hydroxylated α-cristobalite SiO2(101) (single silanols, 4.9 OH/nm²), band of the twist of CH2 bonded to C and O (the lower in wavenumber of 2 such; one mode per cell) at the reacting site after the step O-HfCl3* + glycol → O-HfCl2(OCH2CH2OH)* + HCl (earlier: HfCl4 binds at O-H and loses Cl as HCl), 1.6 nm² cell by PBEsol (remark: such values missed their lab check in r2SCAN+rVV10; another conformer than in r2SCAN+rVV10; the product may have lower forms) => harmonic wavenumber 1199 cm-1
rearranged form of amorphous Si3N4 with NH2 and NH, one impact of a neutral 25 eV Ne atom, incident along the normal, aimed at a point 0.1 Å from the highest Si atom, on a line that passes 0.60 Å from H 0.7 Å above the top and 0.66 Å from N at the top, slab at 0 K, at the moment of the greatest force on the projectile by RPBE on r²SCAN geometries (remark: not checked against measurements; one trajectory, not a mean; a learned potential made the glass) => potential energy U, with U = 0 for the slab at rest and the projectile infinitely far away 8.84 eV
Al solute diffusion along the fcc-Rh Σ7 (321)/[-111] symmetric tilt GB by RPBE (remark: the same calculation in r2SCAN missed its lab check) => segregation energy relative to the most stable site in bulk Rh (negative = favourable) -0.14 eV
an extra Fe atom in organosilicate glass (SiCOH) with two methyl groups to three Si, charge 0, mean over cells' lowest sites by r²SCAN (remark: this method missed its lab check; the glass is a bond-switching model) => d_min(Fe–X), X = any neighbouring atom 1.62 Å
a-GaZnO (Ga:Zn = 5:1), O atom (bonded to 3 Ga; 2.55 Å from the defect) at interstitial H (charge -1; as H on metal; nearest metals Ga at 1.7 Å, Ga at 1.8 Å, Ga at 2.8 Å, Ga at 3.0 Å and Ga at 3.6 Å) by r²SCAN (remark: such values missed their lab check; a learned potential made the glass; usually not the lowest form at this charge; includes a lasting rearrangement of the glass) => nuclear quadrupole coupling constant C_Q of ¹⁷O 4.68 MHz, ηQ 0.65
one adsorbed tantalum atom at a step with a triangular microfacet (B type) on the (0001) surface of cobalt by transition-state theory on RPBE (remark: the same calculation in r2SCAN+rVV10 missed its lab check on barriers) => k_edge per path for hopping along the step foot (T = 25 °C) 4.5e+06 s⁻¹, k_edge per path for hopping along the step foot (T = 100 °C) 5.7e+07 s⁻¹, k_edge per path for hopping along the step foot (T = 250 °C) 1e+09 s⁻¹, k_edge per path for hopping along the step foot (T = 400 °C) 5.1e+09 s⁻¹
a-GaZnO (Ga:Zn = 1:5), Zn atom (bonded to 4 O; 3.16 Å from the defect) at an O vacancy holding one H (charge -1; as H on metal; the missing O was bonded to 5 Zn; nearest metals Zn at 2.0 Å, Zn at 2.0 Å, Zn at 2.2 Å, Zn at 2.4 Å and Zn at 2.5 Å) by r²SCAN (remark: not checked against measurements; a learned potential made the glass; it may ionize in a larger cell; metals trap two of the electrons, and in HSE06 such forms are almost never as stable as charge +1; without the cell's charged background, about 0.2 eV higher per unit of positive charge; with the core hole its sign may differ) => ΔEB(Zn 1s, initial state) with respect to the pristine-film Zn average -0.48 eV, Zn 1s binding energy shift in the initial-state approximation, relative to the same atom without the defect -0.02 eV
a-InGaZnO (In:Ga:Zn = 3:1:2), O atom (bonded to 1 In, 1 Ga and 1 Zn; 3.32 Å from the defect) at interstitial H (charge -1; as a hydroxyl; nearest metals Ga at 2.3 Å, Zn at 2.5 Å, In at 2.6 Å, In at 2.8 Å and Zn at 2.8 Å) by r²SCAN (remark: not checked against measurements; a learned potential made the glass; it may ionize in a larger cell; metals trap two of the electrons, and in HSE06 such forms are almost never as stable as charge +1; without the cell's charged background, about 0.2 eV higher per unit of positive charge; with the core hole its sign may differ) => ΔEB(O 1s, initial state) with respect to the pristine-film O average -0.20 eV, O 1s binding energy shift in the initial-state approximation, relative to the same atom without the defect 0.08 eV